Calculated properties

[PET-OMat-S (machine-learned potential)] Ga2Al2AsBi3 (P3m1, trigonal), on the lattice of Ga2Al2AsSb3 (remark: without LO-TO splitting): highest phonon wavenumber at q = 0 (without LO–TO splitting) = 321 cm⁻¹
[r2SCAN+D3(BJ)-ATM] CsCaAt3 (P63/mmc): enthalpy of formation = -1.86 eV per atom
[PBEsol] RbRhS2 (P-3m1): orientationally averaged effective hole mass (harmonic average) = 1.212 m_0, Voigt–Reuss–Hill shear modulus = 37.16 GPa, E_VRH = 95.06 GPa, C11 = 135.6 GPa, C12 = 51.05 GPa
[r2SCAN] Mn2SiSe4 (Cmmm): mass density = 5.010 g cm⁻³, nearest-neighbor distance averaged over all atoms = 2.539 Å, cell length a = 7.754 Å, b = 10.62 Å, unit cell dimension c = 3.653 Å, mean distance d_avg of the 6 nearest atoms from the Si site = 2.503 Å; vs experiment: Mn2SiSe4 (orthorhombic, Pnma): density = 4.66 g/cm³ (X-ray density)
[PBEsol] TaW2Nb (C2/m, monoclinic): atomic volume = 16.5 Å³ per atom
[MS1] InGaAsBi (I212121, orthorhombic): atomic volume = 30.1 Å³ per atom
[PET-OMAD-S (machine-learned potential)] In5As4Sb (R3m, rhombohedral), at 1.5 GPa: lowest zone-center optical phonon frequency (negative if imaginary) = 26.49 cm⁻¹
[r2SCAN+rVV10] VPtNi (P-6m2): atomic volume = 12.8 Å³ per atom